At the r²SCAN+U level, o-LuFeO3 shows a volumetric mass density of 8.45 g/cm^3 and an energy relative to competing phases of -11 meV/atom. As measured, it has a density of 8.46 g/cm³ (single crystal, X-ray density, X-ray diffraction).

At the r²SCAN+U level, Zn2VO4 [Imma] shows a volumetric mass density of 5.52 g/cm^3 and an energy relative to competing phases of 20 meV/atom. Measurements on Zn2VO4 (Fd-3m) find a density of 5200 kg/m³.

At the r²SCAN+rVV10 level, CaGd2Te4 [No. 12] shows a volumetric mass density of 5.86 g/cm^3, an energy relative to competing phases of 10 meV/atom and a cohesive energy of 4.69 eV/atom.

At the r2SCAN level, MgGa2SnN4 [No. 31] shows a volumetric mass density of 5.59 g/cm^3, an energy relative to competing phases of 21 meV/atom and a cohesive energy of 4.28 eV/atom.

According to r²SCAN+rVV10, chalcopyrite copper indium selenide has a volumetric mass density of 5.77 g/cm^3, a cohesive energy of 3.58 eV/atom and a DOS(EF) of 0.002 per eV per atom. When it is measured, the density is 5.75 g/cm³ and the cohesive energy is 3.239 eV per atom (mass spectrometry).

According to r2SCAN, NbCo4Ga3 [No. 229] has a volumetric mass density of 8.89 g/cm^3, an energy relative to competing phases of 80 meV/atom, a cohesive energy of 4.42 eV/atom and a DOS(EF) of 0.35 per eV per atom.

According to r2SCAN, Sr2SnO4 [Cmce] has a volumetric mass density of 5.71 g/cm^3, an energy relative to competing phases of -10 meV/atom and a cohesive energy of 5.24 eV/atom.

According to r2SCAN, LiBiSi2O6 [C2/c] has a volumetric mass density of 5.25 g/cm^3, an energy relative to competing phases of 27 meV/atom and a cohesive energy of 5.51 eV/atom.

According to revTPSS, L12 ScPt3 [Pm-3m] has a volumetric mass density of 16.92 g/cm^3 and a DOS(EF) of 0.73 per eV per atom.

According to r2SCAN, HfNbC [No. 62] has a volumetric mass density of 10.35 g/cm^3, an energy relative to competing phases of 93 meV/atom, a cohesive energy of 7.44 eV/atom and a DOS(EF) of 0.49 per eV per atom.

At the r²SCAN+rVV10 level, BaCaTi2O6 [Amm2] shows a volumetric mass density of 5.06 g/cm^3, an energy relative to competing phases of 35 meV/atom and a cohesive energy of 6.60 eV/atom.

According to PBEsol, Sc5Ge2Te2 [No. 64] has a volumetric mass density of 5.48 g/cm^3, an energy relative to competing phases of -5 meV/atom and a DOS(EF) of 0.87 per eV per atom.